Relaxed structures from a DFT study of an N vacancy near the interface of SiO2 on the polar faces of Al0.25Ga0.75N

They can include metastable forms and reference structures, such as a clean host or a free molecule. Learned potentials proposed many of the starting structures, and made any amorphous part.

A periodic cell (Al40Ga118H12N149O146Si66, charge +2, net moment 1 μB), relaxed in HSE06:
531
Lattice="11.0371 11.4701 0 -11.9201 11.4701 0 0.8757 -0.6175 24.9292" pbc="T T T"
N 2.303 8.846 0.434
N -2.971 7.171 0.482
N -9.149 8.83 0.453
N -3.43 18.559 0.459
N -6.849 11.062 0.599
N 4.63 11.068 0.579
N -2.066 4.137 0.668
N 3.306 5.719 0.694
N 0.165 6.442 0.688
O 5.434 7.836 0.653
N -6.04 7.921 0.695
N -2.484 15.624 0.724
N -5.656 16.338 0.736
N 5.816 16.343 0.736
N 2.879 17.175 0.72
N -0.235 17.898 0.717
N 1.035 3.382 0.831
N -0.727 9.563 0.832
N 7.769 10.232 0.767
N -3.689 10.319 0.847
N -1.147 20.997 0.82
N -1.107 1.1 0.9
N -10.024 11.881 0.862
N 1.438 11.888 0.858
N -1.552 12.608 0.919
N 6.795 13.345 0.86
N -4.682 13.372 0.877
N 3.709 14.16 0.944
N 0.612 14.858 0.86
N -7.783 14.156 0.953
Ga -3.434 5.394 1.24
Ga -1.185 7.707 1.231
Ga -7.362 9.29 1.23
Ga 3.993 9.396 1.245
Ga -1.568 19.157 1.235
Ga -0.324 4.69 1.324
Ga 1.906 7.028 1.267
Ga -4.245 8.502 1.309
Ga 7.362 8.466 1.306
Al -10.407 10.056 1.27
Al 1.032 10.076 1.279
Ga 6.376 11.528 1.338
Ga -8.173 12.299 1.338
Ga 3.293 12.338 1.318
Ga 1.527 18.501 1.286
Al 0.589 1.637 1.441
Ga -2.453 2.374 1.391
Ga 2.776 3.956 1.418
Al 5.004 6.099 1.389
Al 9.49 10.82 1.371
Al -1.992 10.852 1.438
Ga -5.121 11.54 1.364
Ga -2.899 13.841 1.446
Ga 2.371 15.439 1.435
Ga -0.712 16.167 1.387
Ga -3.87 16.824 1.364
Al 4.604 17.629 1.379
Al 0.151 13.123 1.462
Ga -6.015 14.596 1.524
Ga 5.488 14.626 1.497
N -3.432 5.441 3.228
N 1.98 7.006 3.238
N -1.196 7.716 3.202
N 7.167 8.445 3.212
N -7.361 9.222 3.223
N 4.119 9.208 3.18
N 1.112 9.978 3.186
N -1.642 19.17 3.199
N 0.667 21.442 3.186
N 0.628 1.632 3.302
N 2.812 3.993 3.343
N -0.302 4.684 3.266
N 5.017 6.206 3.252
N -4.308 8.479 3.253
N -2.026 10.793 3.305
N 9.44 10.769 3.255
N 6.346 11.535 3.277
N -5.139 11.555 3.306
N -8.188 12.317 3.293
N 3.293 12.314 3.278
N 0.19 13.109 3.32
N 8.543 13.861 3.33
N -0.738 16.154 3.308
N -3.88 16.896 3.284
N 4.578 17.679 3.275
N 1.545 18.476 3.26
N -2.939 13.869 3.367
N -6.008 14.669 3.416
N 5.48 14.662 3.404
N 2.379 15.46 3.362
Ga -1.132 20.965 3.847
Ga 1.026 3.425 3.936
Ga -2.08 4.198 3.914
Al 3.255 5.739 3.908
Ga 0.162 6.471 3.871
Ga -2.958 7.212 3.891
Al -6.043 7.98 3.868
Al 5.433 7.973 3.858
Al 2.38 8.748 3.878
Ga -0.693 9.493 3.862
Ga -3.811 10.266 3.921
Ga 7.673 10.262 3.904
Ga -6.897 11.011 3.93
Ga 4.588 11.023 3.916
Ga -9.97 11.788 3.874
Ga 1.514 11.793 3.881
Ga -1.584 12.581 3.946
Ga 9.885 12.572 3.906
Al 5.892 16.436 3.918
Al 2.838 17.212 3.918
Ga -0.257 17.948 3.894
Ga -3.386 18.676 3.917
Al 1.953 20.226 3.886
Ga -4.705 13.33 3.989
Ga 6.783 13.332 3.958
Ga -7.803 14.116 3.957
Ga 3.696 14.12 3.951
Ga 0.609 14.895 3.962
Ga -2.503 15.658 3.965
Al -5.602 16.427 3.953
N 3.24 5.75 5.798
N 0.193 6.446 5.835
N -2.948 7.239 5.838
N -6.056 8.02 5.774
N 5.422 8.019 5.754
N 2.414 8.733 5.791
N -0.695 9.507 5.802
N 7.629 10.293 5.849
N -9.979 11.803 5.813
N 1.504 11.804 5.816
N 9.881 12.567 5.839
N -5.593 16.438 5.826
N 5.892 16.435 5.808
N 2.8 17.22 5.812
N -3.391 18.709 5.847
N 1.968 20.204 5.806
N -1.142 20.974 5.79
N 1 3.436 5.861
N -2.031 4.204 5.856
N -3.848 10.305 5.87
N -6.875 11.003 5.885
N 4.606 10.998 5.865
N -1.593 12.577 5.87
N -4.724 13.306 5.911
N 6.757 13.296 5.887
N -7.803 14.115 5.884
N 3.681 14.111 5.881
N 0.562 14.907 5.882
N -2.47 15.678 5.89
N -0.248 17.918 5.853
Al -0.291 4.689 6.444
Al 1.932 6.977 6.415
Al 4.149 9.247 6.445
Ga 9.439 10.771 6.441
Ga 8.548 13.857 6.445
Al 1.498 18.449 6.428
Ga 0.617 1.613 6.463
Ga 2.78 3.952 6.456
Ga -3.391 5.456 6.511
Ga 5.011 6.244 6.509
Ga -1.17 7.738 6.456
Ga -4.297 8.5 6.496
Ga 7.179 8.501 6.499
Al -7.329 9.247 6.452
Ga 1.062 10.027 6.454
Ga -2.04 10.772 6.453
Al -5.149 11.549 6.491
Al 6.332 11.548 6.476
Ga -8.22 12.303 6.481
Ga 3.263 12.305 6.479
Ga 0.184 13.086 6.482
Ga -2.932 13.857 6.474
Ga -6.023 14.648 6.503
Ga 5.465 14.65 6.484
Ga 2.35 15.424 6.462
Al -0.724 16.161 6.469
Ga -3.836 16.927 6.533
Ga 4.581 17.711 6.502
Ga -1.606 19.212 6.467
Ga 0.619 21.495 6.452
N -0.291 4.662 8.323
N 1.936 6.958 8.31
N -0.731 16.134 8.345
N 1.494 18.428 8.324
N 0.651 1.572 8.401
N 2.813 3.916 8.383
N -1.196 7.767 8.396
N -7.297 9.227 8.361
N 4.185 9.226 8.351
N 1.073 10.089 8.411
N -2.033 10.761 8.382
N 9.443 10.759 8.371
N -5.156 11.573 8.38
N 6.324 11.57 8.366
N 3.237 12.348 8.425
N -8.246 12.351 8.429
N 0.215 13.042 8.417
N 8.54 13.848 8.36
N -2.938 13.85 8.384
N -6.053 14.694 8.445
N 5.43 14.692 8.432
N 2.374 15.384 8.39
N -1.638 19.238 8.405
N 0.627 21.558 8.411
N -3.439 5.438 8.458
N 5.063 6.243 8.489
N -4.339 8.478 8.454
N 7.137 8.477 8.452
N -3.881 16.91 8.473
N 4.625 17.712 8.49
Ga 0.123 6.458 8.929
Ga 2.387 8.755 8.911
Al -7.803 14.143 8.942
Al 3.682 14.141 8.937
Ga -0.316 17.93 8.946
Ga 1.944 20.228 8.919
Ga 1.032 3.385 9.03
Ga -2.059 4.159 9.008
Ga 3.277 5.681 9.03
Ga -3.814 10.277 9.003
Ga 7.664 10.279 8.998
Ga -6.914 11.036 9.024
Ga 4.567 11.036 9.022
Al -9.965 11.833 9.041
Al 1.521 11.833 9.049
Ga -1.605 12.564 8.978
Ga 9.87 12.565 8.965
Ga -4.709 13.374 9.029
Ga 6.771 13.375 9.015
Ga 0.597 14.856 9.044
Ga -2.498 15.631 9.028
Ga 2.841 17.151 9.032
Ga -2.96 7.234 9.098
Al -6.051 8.004 9.148
Ga -0.695 9.532 9.076
Al -5.598 16.418 9.142
Al 5.884 16.417 9.132
Ga -3.401 18.707 9.108
Ga -1.137 21.006 9.081
Al 5.426 8.005 9.15
N 0.159 6.484 10.848
N 2.364 8.683 10.841
N -7.833 14.193 10.775
N 3.648 14.19 10.77
N -2.044 4.102 10.915
N -3.78 10.289 10.915
N 7.699 10.289 10.91
N -1.618 12.582 10.875
N 9.858 12.582 10.864
N -2.486 15.575 10.935
N -0.282 17.956 10.865
N 1.921 20.156 10.852
N 0.991 3.306 10.971
N 3.205 5.721 11.007
N -2.941 7.239 11.034
N -6.948 11.021 11.01
N 4.533 11.018 11.006
N -9.931 11.854 10.986
N 1.554 11.853 10.996
N -4.665 13.382 10.97
N 6.812 13.382 10.962
N 0.551 14.776 10.986
N 2.764 17.19 11.009
N -3.383 18.712 11.042
N -6.133 8.079 11.133
N 5.346 8.076 11.134
N -0.646 9.577 11.069
N -5.605 16.4 11.097
N 5.873 16.399 11.092
N -1.088 21.049 11.074
Al 1.876 6.95 11.172
Al 1.438 18.421 11.179
Al 0.547 1.536 11.545
Ga -0.282 4.671 11.513
Ga -2.042 10.827 11.544
Ga 9.436 10.831 11.544
Ga -5.124 11.579 11.515
Ga 6.356 11.579 11.509
Ga -8.125 12.464 11.48
Ga 3.363 12.467 11.496
Al -2.896 13.834 11.549
Al 8.582 13.837 11.539
Ga -0.721 16.141 11.531
Ga 2.746 3.889 11.644
Al 3.944 9.329 11.649
Ga -10.298 10.049 11.583
Ga 1.181 10.044 11.569
Al 0.108 13.003 11.557
Ga -6.099 14.549 11.581
Ga 5.378 14.548 11.576
Ga 2.312 15.358 11.645
Ga -3.317 5.404 11.653
Ga -1.144 7.733 11.728
Ga -4.257 8.538 11.677
Ga 7.221 8.542 11.68
Al -7.535 9.333 11.651
Ga -3.759 16.878 11.668
Ga -1.586 19.208 11.739
Ga 4.973 6.216 11.799
Ga 4.533 17.689 11.794
O -6.834 13.481 13.037
O 4.612 13.472 13.037
O -8.825 9.748 13.109
O 2.678 9.713 13.101
O 0.234 0.943 13.158
H 2.795 3.785 13.168
O -0.102 5.164 13.242
H -0.933 7.85 13.246
O -0.212 12.403 13.166
O -2.606 13.599 13.237
O 8.879 13.609 13.228
H 2.371 15.246 13.168
O -4.994 11.387 13.282
O 6.496 11.41 13.277
O -0.55 16.626 13.264
H -1.385 19.324 13.259
O -2.788 5.252 13.367
O -3.951 8.911 13.443
O 7.526 8.928 13.443
O -3.236 16.751 13.386
O 4.973 6.067 13.625
O 4.523 17.558 13.62
O -2.404 11.037 13.715
O 9.082 11.048 13.712
Si -1.627 12.545 13.945
Si 9.859 12.559 13.94
Si -3.987 10.402 14.028
Si 7.498 10.42 14.025
Si -1.4 5.248 14.178
Si -1.849 16.717 14.197
Si -6.712 13.757 14.648
Si 4.746 13.766 14.648
O 2.795 19.185 14.637
O 3.285 7.71 14.677
Si -8.503 9.295 14.692
Si 3.004 9.287 14.688
O -5.541 14.898 14.801
O 5.906 14.921 14.765
O -7.117 10.065 14.92
O 4.377 10.083 14.902
Si 4.143 6.361 14.974
Si 3.673 17.85 14.955
O -8.188 14.19 15.149
O -1.308 4.012 15.205
O 3 5.231 15.235
O -1.404 6.559 15.163
O 3.282 14.199 15.184
O -1.779 15.47 15.217
O 2.541 16.707 15.207
O -1.83 18.019 15.199
O -0.846 1.468 15.473
O -4.569 10.469 15.547
O 6.918 10.489 15.545
O -1.299 12.926 15.477
O -6.304 12.494 15.554
O 5.178 12.511 15.555
O 0.698 14.704 15.646
O 1.158 3.238 15.691
Si 2.69 3.753 15.819
O -9.612 9.563 15.844
O 1.881 9.567 15.819
Si -6.109 10.924 15.844
Si 5.375 10.94 15.837
Si 2.219 15.241 15.811
O -3.764 5.63 15.876
O -4.159 17.05 15.937
Si -0.411 2.961 15.998
Si -0.86 14.42 15.992
Si -4.795 15.537 16.096
Si 6.646 15.587 16.053
O -6.472 6.601 16.331
O 5.054 6.557 16.343
Si -2.556 6.688 16.27
Si -2.97 18.135 16.318
O -2.843 8.288 16.507
O 8.632 8.26 16.557
O -0.558 9.667 16.656
O 7.678 14.535 16.709
O -1.016 21.128 16.686
O -3.781 14.468 16.758
O 5.455 15.769 17.142
Si 0.969 9.408 17.163
O -5.98 15.728 17.188
Si 0.512 20.873 17.189
Si -2.009 9.403 17.348
O -6.576 10.581 17.345
O 4.899 10.582 17.333
O 2.979 3.801 17.387
Si 9.454 9.398 17.378
O 2.429 15.337 17.39
O -0.874 3.071 17.559
O -2.874 10.75 17.634
O 8.59 10.748 17.638
O -1.288 14.525 17.564
Si 5.591 5.756 17.681
O -2.054 6.199 17.73
Si 5.107 17.261 17.662
O -2.452 17.665 17.784
O 1.089 7.955 17.922
O 0.618 19.418 17.945
Si -2.434 3.006 18.044
Si -2.835 14.428 18.08
O 1.432 10.548 18.242
O -10.073 10.539 18.278
O -4.601 6.298 18.496
O 6.916 6.269 18.525
Si 3.125 4.618 18.746
O 4.387 5.639 18.743
O 3.895 17.139 18.718
O -1.608 8.919 18.846
O 8.384 13.096 18.827
Si 2.636 16.118 18.761
Si -3.086 5.799 18.912
Si -6.54 11.027 18.893
Si 4.921 11.024 18.881
Si 8.006 11.549 18.94
O -3.013 13.059 18.895
Si -3.495 17.234 18.941
O -2.076 20.414 18.894
O 1.826 5.553 18.975
Si -3.447 11.516 18.962
O -2.923 4.189 19.051
O -7.453 12.357 19.106
O 4.03 12.368 19.085
O -3.322 15.626 19.079
O 1.337 17.039 19.082
O -5.023 11.44 19.174
O 6.442 11.4 19.185
Si 1.381 7.075 19.276
Si 0.913 18.58 19.324
O 3.374 3.435 19.807
O -7.003 9.739 19.787
O 4.439 9.742 19.776
Si -10.231 11.095 19.803
Si 1.237 11.102 19.762
O 2.932 14.911 19.784
O 2.089 1.18 19.992
O 2.601 7.811 20.045
O 1.656 12.649 19.976
Si 3.135 13.336 20.045
O 2.153 19.317 20.044
Si -8.346 13.329 20.062
Si -1.531 9.844 20.18
Si 9.91 9.891 20.213
O -0.292 10.871 20.191
O -2.591 6.507 20.276
O 0.091 6.895 20.262
O -2.827 10.784 20.272
O 11.218 10.816 20.287
O 8.669 10.895 20.267
O -3.029 17.918 20.336
O -0.383 18.499 20.335
Si -8.178 9.127 20.722
Si 3.268 9.119 20.708
O -9.281 10.301 20.84
O 2.139 10.267 20.815
Si -1.304 7.129 21.034
Si -1.805 18.672 21.073
O -1.44 8.719 21.317
O -2.093 20.239 21.371
O -7.554 13.379 21.475
O 3.912 13.374 21.462
O -6.105 11.225 22.106
O 5.324 11.208 22.1
O -7.787 8.671 22.242
O 3.675 8.689 22.248
O -1.373 6.462 22.55
Si -6.669 12.636 22.567
Si 4.785 12.641 22.572
O -1.857 18.088 22.627
O 5.383 4.281 23.183
O 1.565 7.335 23.246
O -5.305 8.635 23.187
O 4.951 15.667 23.217
O 0.021 4.27 23.282
O 2.778 4.774 23.304
O 6.364 8.694 23.328
O -5.452 13.438 23.331
O -0.439 15.865 23.302
O 2.36 16.14 23.348
O 1.172 18.792 23.251
O -1.242 1.895 23.365
O -2.68 4.069 23.366
O -4.057 6.257 23.403
O 7.434 6.331 23.38
O 5.986 13.39 23.369
O -1.745 13.479 23.385
O 1.552 0.846 23.503
Si 2.69 8.418 23.527
Ga -5.456 10.368 23.542
Ga 6.055 10.46 23.54
O 1.075 12.377 23.521
O -3.032 15.839 23.498
O 4.726 6.669 23.56
O -2.724 8.339 23.574
O 10.352 10.264 23.639
O -1.158 10.384 23.609
O -3.718 10.924 23.603
O 7.815 10.943 23.566
O 4.256 18.078 23.551
Si 2.323 19.852 23.555
Ga 1.183 5.589 23.657
Si -2.505 6.754 23.671
O -9.415 9.859 23.687
O 1.996 9.889 23.664
O -7.78 12.164 23.724
O 3.658 12.156 23.713
Ga 6.604 15.165 23.713
Ga 0.854 17.068 23.703
Si -2.915 17.547 23.683
Ga -0.199 0.538 23.848
Si -1.249 3.439 23.778
Si 4.213 5.125 23.828
Si -5.306 7.229 23.849
Si 6.189 7.25 23.829
Ga -4.975 15.151 23.789
Si 3.807 16.537 23.849
Si 8.844 9.76 23.885
Ga -0.675 12.091 23.872
Si -1.602 14.974 23.881
Si -2.615 9.863 24.008
Si -9.176 11.416 24.034
Si 2.257 11.442 24.029
H 1.928 2.737 24.736
H 0.091 9.043 24.743
H -0.316 20.459 24.728
H -3.836 12.698 24.784
H 7.644 12.706 24.766
H 1.522 14.227 24.767
H -6.849 13.534 24.87
H 4.68 13.579 24.86
